trigonal Zn3CdSe3Te in P3m1 by r2SCAN+rVV10 -> formation energy -0.67 eV/atom
cubic AlPtRuTi in F-43m by MS2 -> formation energy -0.89 eV/atom
Sc2Se3 in Fddd by PBEsol -> formation energy -1.73 eV/atom
Y3S2 in R-3m by rev-vdW-DF2 -> formation energy -1.79 eV/atom